Simulation summary

Q: What does r2SCAN give for hexagonal BaAgPb [No. 187]?
A: The r2SCAN plasma frequency is 2.35 eV, the ρ(300 K) for 8 nm × 8 nm wire from r2SCAN is 89.7 micro-ohm cm, the r2SCAN electron-phonon resistivity at 77 K in the Ziman approximation is 16.46 micro-ohm cm, the r2SCAN relative temperature coefficient of the electron-phonon resistivity, d(ln ρ)/dT, at 300 K is 0.34 % per K, the Drude transport lifetime τtr at T = 300 K is 12.8 fs and the resistivity ratio of the least conductive to the most conductive direction at the r2SCAN level is 3.25.

Task: estimate the r2SCAN result for tetragonal RbRh2P2 [No. 139].
Answer: r2SCAN plasma frequency 3.44 eV, ρ(300 K) for 8 nm × 8 nm wire from r2SCAN 27.2 micro-ohm cm, r2SCAN electron-phonon resistivity at 77 K in the Ziman approximation 2.43 micro-ohm cm, r2SCAN relative temperature coefficient of the electron-phonon resistivity, d(ln ρ)/dT, at 300 K 0.391 % per K, Drude transport lifetime τtr at T = 300 K 20.4 fs and resistivity ratio of the least conductive to the most conductive direction at the r2SCAN level 20.75

Q: What does r2SCAN give for rhombohedral Ta4C3 [No. 160]?
A: The r2SCAN plasma frequency is 2.01 eV, the ρ(300 K) for 8 nm × 8 nm wire from r2SCAN is 98.2 micro-ohm cm, the r2SCAN electron-phonon resistivity at 77 K in the Ziman approximation is 8.02 micro-ohm cm, the r2SCAN relative temperature coefficient of the electron-phonon resistivity, d(ln ρ)/dT, at 300 K is 0.43 % per K, the Drude transport lifetime τtr at T = 300 K is 19.7 fs and the resistivity ratio of the least conductive to the most conductive direction at the r2SCAN level is 1.46.

Q: What does r2SCAN give for trigonal TiV4B4P3 [No. 156]?
A: The r2SCAN plasma frequency is 2.96 eV, the ρ(300 K) for 8 nm × 8 nm wire from r2SCAN is 37.6 micro-ohm cm, the r2SCAN electron-phonon resistivity at 77 K in the Ziman approximation is 0.97 micro-ohm cm, the phonon-limited temperature coefficient of resistivity α (300 K) is 0.47 % per K, the r2SCAN Drude scattering time τ at 300 K is 25.7 fs and the resistivity ratio of the least conductive to the most conductive direction at the r2SCAN level is 1.54.

Q: What does r2SCAN give for tetragonal Sc2HgH2 [No. 139]?
A: The r2SCAN plasma frequency is 3.84 eV, the ρ(300 K) for 8 nm × 8 nm wire from r2SCAN is 32.9 micro-ohm cm, the r2SCAN electron-phonon resistivity at 77 K in the Ziman approximation is 6.65 micro-ohm cm, the phonon-limited temperature coefficient of resistivity α (300 K) is 0.355 % per K, the r2SCAN Drude scattering time τ at 300 K is 10.2 fs and the resistivity ratio of the least conductive to the most conductive direction at the r2SCAN level is 2.47.

Q: What does r2SCAN give for tetragonal PrPd2Si2 [No. 139]?
A: The r2SCAN plasma frequency is 5.50 eV, the ρ(300 K) for 8 nm × 8 nm wire from r2SCAN is 15.8 micro-ohm cm, the r2SCAN electron-phonon resistivity at 77 K in the Ziman approximation is 2.39 micro-ohm cm, the r2SCAN relative temperature coefficient of the electron-phonon resistivity, d(ln ρ)/dT, at 300 K is 0.366 % per K, the r2SCAN Drude scattering time τ at 300 K is 11.2 fs and the ρ_max/ρ_min over crystal directions is 2.35.

Task: estimate the r2SCAN result for cubic CuCo2S4 [No. 227].
Answer: r2SCAN plasma frequency 2.57 eV, ρ(300 K) for 8 nm × 8 nm wire from r2SCAN 114.8 micro-ohm cm, r2SCAN electron-phonon resistivity at 77 K in the Ziman approximation 10.30 micro-ohm cm, phonon-limited temperature coefficient of resistivity α (300 K) 0.397 % per K, r2SCAN Drude scattering time τ at 300 K 7.9 fs and resistivity ratio of the least conductive to the most conductive direction at the r2SCAN level 1

Task: estimate the r2SCAN result for BaRh [Cmcm].
Answer: r2SCAN plasma frequency 3.05 eV, ρ(300 K) for 8 nm × 8 nm wire from r2SCAN 20.3 micro-ohm cm, r2SCAN electron-phonon resistivity at 77 K in the Ziman approximation 6.79 micro-ohm cm, r2SCAN relative temperature coefficient of the electron-phonon resistivity, d(ln ρ)/dT, at 300 K 0.34 % per K, r2SCAN Drude scattering time τ at 300 K 17.6 fs and resistivity ratio of the least conductive to the most conductive direction at the r2SCAN level 6.8

Task: estimate the r2SCAN result for CeMg2Si2-type BaPd2As2.
Answer: r2SCAN plasma frequency 4.24 eV, ρ(300 K) for 8 nm × 8 nm wire from r2SCAN 36.7 micro-ohm cm, resistivity due to phonon scattering at 77 K, calculated with Ziman's formula 5.58 micro-ohm cm, r2SCAN relative temperature coefficient of the electron-phonon resistivity, d(ln ρ)/dT, at 300 K 0.35 % per K, r2SCAN Drude scattering time τ at 300 K 9.9 fs and resistivity ratio of the least conductive to the most conductive direction at the r2SCAN level 2.18

Task: estimate the r2SCAN result for AuCdSb [F-43m].
Answer: r2SCAN plasma frequency 4.70 eV, ρ(300 K) for 8 nm × 8 nm wire from r2SCAN 42.0 micro-ohm cm, r2SCAN electron-phonon resistivity at 77 K in the Ziman approximation 5.46 micro-ohm cm, r2SCAN relative temperature coefficient of the electron-phonon resistivity, d(ln ρ)/dT, at 300 K 0.34 % per K, r2SCAN Drude scattering time τ at 300 K 9.2 fs and resistivity ratio of the least conductive to the most conductive direction at the r2SCAN level 1

Task: estimate the r2SCAN result for ScRhBi [F-43m].
Answer: r2SCAN plasma frequency 4.39 eV, ρ(300 K) for 8 nm × 8 nm wire from r2SCAN 46.0 micro-ohm cm, r2SCAN electron-phonon resistivity at 77 K in the Ziman approximation 5.25 micro-ohm cm, r2SCAN relative temperature coefficient of the electron-phonon resistivity, d(ln ρ)/dT, at 300 K 0.36 % per K, r2SCAN Drude scattering time τ at 300 K 8.3 fs and resistivity ratio of the least conductive to the most conductive direction at the r2SCAN level 1

Task: estimate the r2SCAN result for LiCuP [P4/nmm].
Answer: r2SCAN plasma frequency 5.05 eV, ρ(300 K) for 8 nm × 8 nm wire from r2SCAN 22.3 micro-ohm cm, r2SCAN electron-phonon resistivity at 77 K in the Ziman approximation 1.37 micro-ohm cm, phonon-limited temperature coefficient of resistivity α (300 K) 0.394 % per K, r2SCAN Drude scattering time τ at 300 K 14.7 fs and resistivity ratio of the least conductive to the most conductive direction at the r2SCAN level 2.55